Task: estimate the r2SCAN+D3(BJ) result for a sheet of InGa5Se2S4 (Cm) (1 layer).
Answer: energy of cleavage 0.28 J m-2

Task: estimate the DFT-HSE06 result for AuCu5 (P-62m).
Answer: electronic density of states near the Fermi level (within about 0.4 eV) 0.244 states/eV per atom

Q: What does HSE06+D3(BJ) give for the Br_Te defect (next to 4 Te and 2 Zr) in ZrTe5 (Cmcm) (1 out of 30)?
A: The calculated gap between the highest occupied and lowest unoccupied levels is 0.000 eV.

Q: What does DFT-PBEsol give for ScTiCo2 (Fm-3m) (remark: doubtful)?
A: The net magnetization is 0.13 μ_B/atom.

Task: estimate the GW (G0W0 from HSE06) result for CaAg2GeS4 (I222).
Answer: calculated VBM–CBM gap 1.54 eV

Q: What does MS1 give for Sb substituting for Sn in Li2HgSnTe4 (I-42m) (1 in 4) (remark: doubtful: it includes the strain energy of another functional's geometry)?
A: The substitution energy E_sub is 0.97 eV.

Task: estimate the r2SCAN+D3(BJ) result for the (110) facet of CsBeCl3 (C2/m) (thickness t = 20.9 Å) (remark: doubtful: it includes the strain energy of another functional's geometry).
Answer: surface formation energy 0.19 J m-2

Task: estimate the r2SCAN+SOC result for the (0001) facet of VIr3 (P6_3/mmc) (thickness t = 8.6 Å).
Answer: electron work function 5.47 eV

Task: estimate the DFT-HSE06 result for Zn7Al (Fm-3m).
Answer: electronic density of states near the Fermi level (within about 0.4 eV) 0.268 states/eV per atom

Task: estimate the DFT-r2SCAN result for Mn6Fe6Pt2CoNi (I4mm).
Answer: electronic density of states near the Fermi level (within about 0.4 eV) 0.690 states/eV per atom, spin polarization near EF -56.28 %, largest on-site spin moment 3.718 μ_B and energy of mixing ΔE_mix (reference states: Mn3Fe3PtNi and Mn3Fe3PtCo, both in space group P4mm) 1.183 meV atom⁻¹

Q: What does DFT-HSE06 give for Fr3KBr4 (Cmmm)?
A: The K0 is 11 GPa.

Q: What does rev-vdW-DF2 give for WMoSe2Te2 (C2/m)?
A: The heat of formation is -0.36 eV/atom.

Task: estimate the DFT-HSE06 result for Cr3W3Os2S8 (P1).
Answer: heat of formation -0.15 eV/atom

Task: estimate the DFT-PBEsol result for Mo2Ru4CuAl (R-3m).
Answer: lowest ω_opt(Γ) (< 0 if imaginary) 111.5 cm-1

Q: What does OFR2 give for Zn3Al2Si3N8 (Pm)?
A: The electronic density of states near the Fermi level (within about 0.4 eV) is 0.118 states/eV per atom.

Task: estimate the DFT-HSE06 result for the neutral Bi_Cu defect in Pd9Cu2Bi (P4/mmm) (24-site supercell, all Δμ = 0 relative to the elemental phases) (remark: doubtful: it includes the strain energy of another functional's geometry).
Answer: E_form -1.18 eV